Simulation summary

- Cd2ZnS3 [#44], hydrogen interstitial (H(i)): HSE06 (+1/-1) transition level above the valence band 2.18 eV, (+1/-1) transition level below the conduction band 0.19 eV